Simulation summary

compound & case & method & remark & result \\
\hline
*MoOCl$_4$ → *MoCl$_4$ + *O on C$_2$H$_5$*-precovered Mo(110), 3.6 C$_2$H$_5$* nm⁻² & simulation cell of 1.12 nm² in the surface plane & harmonic transition-state theory on RPBE//rev-vdW-DF2 & the layer rearranges into a higher form than its reference, and a lower one may exist; an adsorbed state may be short-lived; it may split as it lands; the barrier may be too high, as the path starts above the reactants' lowest state; may be too fast, as any rise to the separated fragments isn't counted & log₁₀ of the forward rate constant k$_f$ (s⁻¹) at 200 °C 7.3; log₁₀ of the forward rate constant k$_f$ (s⁻¹) at 300 °C 8.2; log₁₀ of the forward rate constant k$_f$ (s⁻¹) at 400 °C 8.9 \\
reaction CH$_3$CH$_2$CH$_3$* → CH$_3$CH$_2$CH$_2$* + H* on Ru/Si-terminated CsCl-type RuSi(110) & - & harmonic transition-state theory on optB88-vdW//rev-vdW-DF2 & the same calculation in rev-vdW-DF2 missed its lab check on barriers & log₁₀ of the forward rate constant k$_f$ (s⁻¹) at 200 °C 0.6; log₁₀ of the forward rate constant k$_f$ (s⁻¹) at 300 °C 2.5; log₁₀ of the forward rate constant k$_f$ (s⁻¹) at 400 °C 3.9; log10(k$_{rev}$/s⁻¹) at 300 °C, per site at unit coverages 8.1; log10 of the reactive sticking coefficient at 300 °C -9.2 \\
bromine transfer from adsorbed SiHBr$_2$ to the Si-terminated TiSi(210) surface (b < c < a setting) to form adsorbed SiHBr & - & harmonic transition-state theory on rev-vdW-DF2 & this method missed its lab check on barriers & log₁₀ of the forward rate constant k$_f$ (s⁻¹) at 200 °C 11.8; log₁₀ of the forward rate constant k$_f$ (s⁻¹) at 300 °C 12.0; log₁₀ of the forward rate constant k$_f$ (s⁻¹) at 400 °C 12.1; log10(k$_{rev}$/s⁻¹) at 300 °C, per site at unit coverages 10.9 \\
CCHCHCCC(ads) → CCHCHCC(ads) + C(ads) on Ru(10$\bar{1}$1) & - & harmonic transition-state theory on RPBE//rev-vdW-DF2 & - & log₁₀ of the forward rate constant k$_f$ (s⁻¹) at 200 °C 0.5; log₁₀ of the forward rate constant k$_f$ (s⁻¹) at 300 °C 2.7; log₁₀ of the forward rate constant k$_f$ (s⁻¹) at 400 °C 4.2; log10(k$_{rev}$/s⁻¹) at 300 °C, per site at unit coverages -1.1 \\
loss of SiI$_3$ from cyclo[C(CH$_2$CH$_3$)(SiI$_3$)CHCHCHCH](a) to give EtCp(a) + SiI$_3$(a) on NiSi$_2$ (Si-terminated (111) surface) & - & harmonic transition-state theory on rev-vdW-DF2 & this method missed its lab check on barriers & log₁₀ of the forward rate constant k$_f$ (s⁻¹) at 200 °C 5.6; log₁₀ of the forward rate constant k$_f$ (s⁻¹) at 300 °C 7.1; log₁₀ of the forward rate constant k$_f$ (s⁻¹) at 400 °C 8.1; log10(k$_{rev}$/s⁻¹) at 300 °C, per site at unit coverages -4.9; log10 of the reactive sticking coefficient at 300 °C -3.8 \\
cyclo[CH$_2$CH$_2$CH$_2$CH$_2$CH]* + * → cyclo[CH$_2$CH$_2$CH$_2$CHCH]* + H* over Rh(111) & - & harmonic transition-state theory on rev-vdW-DF2 & this method missed its lab check on barriers; the saddle is mainly another motion than the bond's breaking & log₁₀ of the forward rate constant k$_f$ (s⁻¹) at 200 °C 10.2; log₁₀ of the forward rate constant k$_f$ (s⁻¹) at 300 °C 10.7; log₁₀ of the forward rate constant k$_f$ (s⁻¹) at 400 °C 11.0; log10(k$_{rev}$/s⁻¹) at 300 °C, per site at unit coverages 5.9 \\
reaction Ti(cyclo[CCHCHCHCH])(N(CH3)2)3* → Ti(N(CH3)2)3* + cyclo[CCHCHCHCH]* on Al-terminated γ-TiAl(110) & - & harmonic transition-state theory on optB88-vdW//rev-vdW-DF2 & the same calculation in rev-vdW-DF2 missed its lab check on barriers; a lower path, on which other bonds change too, may exist; the barrier may be too low, as DFT didn't follow the whole path & log₁₀ of the forward rate constant k$_f$ (s⁻¹) at 200 °C 5.7; log₁₀ of the forward rate constant k$_f$ (s⁻¹) at 300 °C 6.8; log₁₀ of the forward rate constant k$_f$ (s⁻¹) at 400 °C 7.6; log10(k$_{rev}$/s⁻¹) at 300 °C, per site at unit coverages 2.7 \\
the reaction CHOH* → CH* + OH* on Ni/Si-terminated NiSi(010) (axes b < a < c) & - & harmonic transition-state theory on optB88-vdW//rev-vdW-DF2 & the same calculation in rev-vdW-DF2 missed its lab check on barriers & log₁₀ of the forward rate constant k$_f$ (s⁻¹) at 200 °C 10.5; log₁₀ of the forward rate constant k$_f$ (s⁻¹) at 300 °C 11.0; log₁₀ of the forward rate constant k$_f$ (s⁻¹) at 400 °C 11.3; log10(k$_{rev}$/s⁻¹) at 300 °C, per site at unit coverages -2.6 \\